DFT results

compound & symmetry & case & theory & remark & result \\
\hline
IrAl & Pm-3m & Al on Ir's site paired with one Ir vacancy & GGA-PBEsol & not checked against measurements; pairs of vacancies form at almost no cost in this crystal & E$_{b}$ (Ir vacancy and Al on Ir's site, positive means attraction) 0.15 eV \\
Al$_{3}$Li & Pm$\bar{3}$m & Al_Li-V_Li pair & RPBE & not checked against measurements & E$_{b}$ (Li vacancy and Al on Li's site, positive means attraction) 0.01 eV \\